DFT results

ScAgIn₂ [Fm3̄m]
functional: r2SCAN meta-GGA
energy of formation: -0.24 eV per atom

BeInAlSe₄ [I4̄]
functional: DFT (PBEsol)
mean electron mass: 0.17 electron masses

Zr2SSeTe2 [P3m1]
functional: r2SCAN+D3(BJ)
lowest optical phonon at the zone centre (negative if imaginary): 20.80 cm⁻¹

BaCaS₂ [R3̄m]
functional: PET-OMAD-S (machine-learned potential)
volume: 26.9 Å³ per atom

Ba2CuPdSn6 [Amm2]
functional: optB88-vdW
density of states within about 0.4 eV of the Fermi level: 0.352 states/eV per atom

Au₆BSn₂ [Fm3̄m]
functional: HSE06 hybrid DFT
density of states within about 0.2 eV of the Fermi level: 0.274 states/eV per atom

KLiS [P6̄m2]
functional: BLYP
volume: 24.4 Å³ per atom

BaAgO₂ [Cmmm]
functional: r2SCAN meta-GGA
energy of formation: -1.51 eV per atom

strontium pyroniobate [C2/m]
functional: DFT (PBEsol)
bulk modulus: 83 GPa

MgZn₄SSe₄ [R3m], external pressure of 3 GPa
functional: r2SCAN meta-GGA
static permittivity: 8.4

Ge₃CO₈ [P1], fixed Si₃CO₈ cell
functional: DFT (PBEsol)
lowest optical phonon at the zone centre (negative if imaginary): 29.32 cm⁻¹

Cs₃Ag₃P₂ [R3̄m]
functional: PET-OMAD-S (machine-learned potential)
volume: 30.1 Å³ per atom